First-principles data

We ran r2SCAN molecular dynamics on one impact of a neutral 25 eV Cl atom on restructured amorphous Si3N4 with fluorine and NH (incident along the normal, on a line that passes 1.77 Å from H 0.7 Å above the top and 1.30 Å from N at the top, slab at 0 K) (remark: one trajectory, not a mean; a learned potential made the glass) and found that its kinetic energy of the atoms that stay (at the run's end, after 331 fs) is 9.09 eV, its gain in potential energy (at the run's end, after 331 fs) is 6.30 eV and its energy carried off by the damping that stands for the surrounding solid (at the run's end, after 331 fs) is 9.95 eV.